formula & space group & method & result \\
\hline
Ti2ZnN & R-3m & DFT-r2SCAN & calculated band gap 0.00 eV \\
Ba2InO4 & I4/mmm & SevenNet-l3i5 (machine-learned potential) & bulk modulus K 83 GPa \\